Simulation summary

## Al$_2$Pt (Fm$\bar{3}$m, No. 225), fluorite-type structure, in compression along [110], other stresses relaxed
PBEsol results
remark: not checked against measurements; in r2SCAN an instability sets in before the peak
theoretical compressive strength at the first true-stress peak: 3.70 GPa
compressive strain (L$_0$ − L)/L$_0$ at the stress peak: 6.6 %

## Ga$_2$O$_3$ (C2/m, No. 12), β-gallia-type structure, axes b < c < a, β = 104°, in compression along [001], other stresses relaxed
r2SCAN results
remark: not checked against measurements; in r2SCAN an instability sets in before the peak
theoretical compressive strength at the first true-stress peak: 93.7 GPa
compressive strain (L$_0$ − L)/L$_0$ at the stress peak: 24.5 %
σ$_{ideal}$/E: 0.373